Simulation summary

According to HSE06, a Si dangling bond (backed by three C) with N in place of the Si near the interface of nitrided SiO2 on the polar faces of 4H-SiC (0.7 Å into the 4H-SiC from interface 1, the Si face, (0001), of 4H-SiC against nitrided SiO2) (remark: one site in one model; not checked against measurements) has a passivation reaction energy (negative if exothermic) exchanging atoms with N2 molecules and Si (Fermi level at mid-gap of 4H-SiC) of 3.22 eV.